Calculated properties

detailed balance with unit sticking on optB88-vdW//rev-vdW-DF2 predicts that BH<sub>2</sub>OH on Mo(110) (remark: the same calculation in rev-vdW-DF2 missed its lab check on binding energies) has a log10 of the desorption rate constant in s⁻¹ (200 °C) of -3.9, a log10 of the desorption rate constant in s⁻¹ (300 °C) of -0.2 and a log10 of the desorption rate constant in s⁻¹ (400 °C) of 2.4.
detailed balance with unit sticking on RPBE//rev-vdW-DF2 predicts that CO adsorbed on Si-terminated tetragonal MoSi2(112) (remark: the same calculation in rev-vdW-DF2 missed its lab check on binding energies) has a log10 of the desorption rate constant in s⁻¹ (200 °C) of 13.3, a log10 of the desorption rate constant in s⁻¹ (300 °C) of 13.7 and a log10 of the desorption rate constant in s⁻¹ (400 °C) of 14.0.
detailed balance with unit sticking on r2SCAN+rVV10//rev-vdW-DF2 predicts that cyclo[C(CHCH2)CHCHCHCHCH] adsorbed on Ru(10-15) (remark: the same calculation in rev-vdW-DF2 missed its lab check on binding energies) has a log10 of the desorption rate constant in s⁻¹ (200 °C) of -27.9, a log10 of the desorption rate constant in s⁻¹ (300 °C) of -19.7 and a log10 of the desorption rate constant in s⁻¹ (400 °C) of -13.9.
detailed balance with unit sticking on r2SCAN+rVV10//rev-vdW-DF2 predicts that Rh(acac)3 adsorbed on Rh(211) (acac: acetylacetonate) (remark: the same calculation in rev-vdW-DF2 missed its lab check on binding energies; the slab's lower magnetic state isn't used) has a log10 of the desorption rate constant in s⁻¹ (200 °C) of -16.1, a log10 of the desorption rate constant in s⁻¹ (300 °C) of -9.7 and a log10 of the desorption rate constant in s⁻¹ (400 °C) of -5.1.